Simulation summary

HSE06 hybrid DFT gives GeSi2S6 (C2/c) a theoretical least direct gap of 2.77 eV and a theoretical band gap with spin-orbit coupling of 2.77 eV.
HSE06 hybrid DFT predicts that rhombohedral ZnInPSe (R3m, #160) has a theoretical least direct gap of 1.76 eV and a theoretical band gap with spin-orbit coupling of 1.70 eV.
HSE06 hybrid DFT predicts that orthorhombic Ag$_{2}$HgSiSe$_{4}$ (Pmn2$_{1}$, #31) has a theoretical least direct gap of 1.01 eV, a density of 6.06 g/cm³ and an energy above competing phases of -6 meV/atom.
HSE06 hybrid DFT gives alpha-Cu3V2O8 (P-1) a theoretical least direct gap of 3.27 eV.
HSE06 hybrid DFT predicts that monoclinic SrLaMnSbO$_{6}$ (Pc, #7) has a theoretical least direct gap of 3.25 eV.
Experiment gives Mg2Ge (Fm-3m) a smallest direct gap of 1.6 eV (fluorite, Γ15 to Γ1 transition, from optical spectra) and a density of 3.086 g/cm³. r2SCAN0 predicts that antifluorite Mg2Ge (Fm-3m) has a theoretical least direct gap of 2.69 eV, a density of 3.15 g/cm³ and an energy above competing phases of -109 meV/atom.
HSE06 hybrid DFT gives Li2CaSiS4 (I-42m) a theoretical least direct gap of 3.71 eV.
HSE06 hybrid DFT gives tetragonal CaWO$_{4}$ (I4$_{1}$/a, #88) a theoretical least direct gap of 5.71 eV and a theoretical band gap with spin-orbit coupling of 5.67 eV.